First-principles data

| Compound | Theory | d_max(C-F) within the adsorbate [Å] |
|---|---|---|
| BOC(CF₃)(CHC(CF₃)(O))(ads) on Ir(111) | rev-vdW-DF2 | 1.37 |